DFT results

Mo(110) with 3.6×10¹⁴ F/cm² on its terrace, etch step *MoF2 + *F → MoF3(g) (the Mo is an adatom, and takes F from the terrace), 1.12 nm² cell; RPBE//r2SCAN+rVV10 (remark: not checked against measurements; the open-shell product is less sure); reaction energy (to the separated products) 3.38 eV
CH3C(C)CH2(ads) → CH3C(C)CH(ads) + H(ads) on the Ru(10-15) surface; r2SCAN+rVV10//rev-vdW-DF2 (remark: not checked against measurements); reaction energy (each species adsorbed separately) -0.36 eV